DFT results

PBE run on (001) δ-hafnium nitride surface, 20.4 Å film finished: average nearest-neighbour interatomic distance = 2.232 angstrom, height difference between the highest and lowest nuclei in the film = 18.31 angstrom, minimum atomic pair distance r_min = 2.123 angstrom
PBE run on ordered Ta0.75Nb0.25 (space group Fm-3m, #225), neutral tantalum-on-niobium antisite (Ta_{Nb}), 32-atom cell, Ta-rich (remark: doubtful: it includes the strain energy of another functional's geometry) finished: defect formation energy = 0.07 eV
optB88-vdW run on silicon phosphide (SiP), freestanding sheet finished: conduction band minimum below the vacuum level = 4.05 eV
PBEsol run on Cu2ZnPbS4 (space group I-4), neutral Cu vacancy (site 1 of 2), 32-atom cell finished: average displacement of first-nearest-neighbor atoms away from the defect site = -0.043 angstrom, largest displacement of a host atom = 0.081 angstrom
PET-OMat-S (machine-learned potential) run on (110) Heusler TiNi2Al surface, 4.2 Å film finished: surface energy per unit area = 1.77 J m⁻²
PBE+D3(BJ) run on HfZrS3Se (space group P3m1) finished: computed maximum gap around the Fermi energy = 0.417 eV, computed energy gap between occupied and unoccupied states = 0.417 eV
r2SCAN run on SnGeSi6O16 (space group C2/m, #12) finished: electron effective mass m* = 0.44 m_e
revPBE run on (100) epsilon-Au3In surface, 9.4 Å film (remark: doubtful: it includes the strain energy of another functional's geometry) finished: surface energy per unit area = 0.31 J m⁻²
HSE06@PBE run on In2GaP3 (space group Imm2), (010) surface, 6.1 Å film finished: computed smallest valence-to-conduction band gap at the same k-point = 1.700 eV
r2SCAN run on Ag8O3F (space group P-3m1) finished: electronic DOS in a window of about ±0.4 eV centered on the Fermi energy = 0.419 states/eV per atom, mixing energy relative to Ag2F and Ag2O in the P-3m1 structure = -7.777 meV atom⁻¹
PBEsol run on (0001) corundum-type titanium(III) oxide surface, 6.9 Å film finished: surface energy per unit area = 1.84 J m⁻²
PBE run on (11-20) W2MoTaN4 surface (space group P3m1, #156), 5.8 Å film finished: average nearest-neighbour interatomic distance = 2.072 angstrom, height difference between the highest and lowest nuclei in the film = 4.260 angstrom, minimum atomic pair distance r_min = 2.051 angstrom